Computed values

- rhombohedral MgPb₂Ge₂S₅ (R3m): hybrid DFT (HSE06) electron effective mass m* 0.27 m₀
- orthorhombic NaAlPoTe (Ima2): r²SCAN+D3(BJ)-ATM electron effective mass m* 0.28 m₀
- orthorhombic Ga₄AlSb₅ (Imm2): DFT-PBEsol (remark: doubtful: the gap is so narrow that the bands may be inverted) electron effective mass m* 0.02 m₀
- orthorhombic SrInCuS₃ (Cmcm): DFT-PBEsol electron effective mass m* 0.19 m₀
- monoclinic MgAu₂F₈ (C2/m): HSE06+D3(BJ) electron effective mass m* 1.18 m₀
- trigonal Sn₂BO₃Br (P321): mBEEF electron effective mass m* 0.82 m₀
- triclinic Hg₃As₂Cl₂ (P1̄): DFT (LDA) (remark: doubtful) electron effective mass m* 0.16 m₀
- monoclinic Pb₃Zn₂SeSTe₃ (Cm): DFT-PBEsol electron effective mass m* 0.21 m₀
- tetragonal MgZnCdBeSe₄ (I4̄): GLLB-SC electron effective mass m* 0.19 m₀
- Al2Se2S (Cm): HSE06+D3(BJ) electron effective mass m* 0.49 m₀
- monoclinic Sc₂InAlN₄ (Pm): mBJ electron effective mass m* 0.33 m₀
- cubic BaSrZnSeO₆ (F4̄3m): sX-LDA electron effective mass m* 0.26 m₀
- monoclinic Hg₃AsClI₂ (Pm): hybrid DFT (HSE06) electron effective mass m* 0.13 m₀
- triclinic CuAgHgSiSeTe₃ (P1): hybrid DFT (HSE06) electron effective mass m* 0.10 m₀
- orthorhombic BaSrO₄ (Cmmm): DFT-PBEsol electron effective mass m* 0.58 m₀
- Cd2Hg3STe4 (Cm): mBJ electron effective mass m* 0.07 m₀
- tetragonal Li₂CaZnSb₂ (P4̄m2): DFT (r2SCAN) electron effective mass m* 0.15 m₀
- rhombohedral Ag₂MgHgF₆ (R3̄): optB86b-vdW electron effective mass m* 0.45 m₀
- orthorhombic Rb₂TlI₃ (Immm): HISS+SOC electron effective mass m* 0.64 m₀
- Li2CaSi (F-43m): DFT (r2SCAN) electron effective mass m* 0.36 m₀
- monoclinic CdHgZn₂Te₄ (Cm): DFT-PBEsol electron effective mass m* 0.04 m₀
- tetragonal In₃Ga₂AlP₆ (P4̄m2): DFT (LDA) electron effective mass m* 0.10 m₀
- Ga3Al2P4As (R3m): r²SCAN+D4 electron effective mass m* 0.35 m₀
- monoclinic La₄Te₃SeS₃ (C2): DFT (r2SCAN) electron effective mass m* 0.57 m₀
- cubic Ba₂ScAsO₆ (Fm3̄m): DFT-PBEsol electron effective mass m* 0.57 m₀
- orthorhombic MgPtO₃ (Cmcm): hybrid DFT (HSE06) electron effective mass m* 1.07 m₀
- BaNa2HfSe3S (Cm): DFT (r2SCAN) electron effective mass m* 0.96 m₀
- rhombohedral FrRuF₆ (R3̄): DFT (r2SCAN) (remark: doubtful) electron effective mass m* 6.14 m₀
- trigonal Cd₅HgTe₆ (P31m): optB86b-vdW electron effective mass m* 0.03 m₀
- tetragonal KNa₂AsS₄ (I4̄2m): r²SCAN+rVV10 electron effective mass m* 0.71 m₀
- monoclinic Na₄H₄TeS₃ (Cm): DFT (LDA) electron effective mass m* 0.26 m₀
- rhombohedral Cs₄ZnP₂ (R3̄m): DFT (LDA) electron effective mass m* 0.28 m₀